4H-carborundum (P6₃mc, no. 186), complex of substitutional arsenic on the silicon site and substitutional vanadium on the silicon site, 4H polytype, charge 0, spin 1, on the hexagonal site of Si and the quasi-cubic site of Si, about Cs symmetry, nucleus: C with 2 Si at 1.86 Å, 1 As at 1.89 Å and 1 V at 2.07 Å, 2.07 Å from the atom with the most spin / PBEsol on HSE06 geometries / ¹³C isotropic hyperfine parameter a_iso: -13.2 MHz / ¹³C anisotropic hyperfine parameter b (A∥ = a + 2b): 0.70 MHz / integrated spin magnetization in the atom's Voronoi volume: 0.019 electrons
C (Fd-3m), S on C's site next to interstitial H, charge 0, spin 1/2, about Cs symmetry, nucleus: C with 3 C at 1.51 to 1.54 Å and 1 S at 1.78 Å, 1.78 Å from the atom with the most spin / DFT-HSE06 / ¹³C isotropic hyperfine parameter a_iso: 147 MHz / ¹³C anisotropic hyperfine parameter b (A∥ = a + 2b): 9.81 MHz / integrated spin magnetization in the atom's Voronoi volume: 0.089 electrons / s contribution to the site's PAW-sphere spin magnetisation: 0.020 electrons / atomic p spin population ρ_p (PAW sphere): 0.053 electrons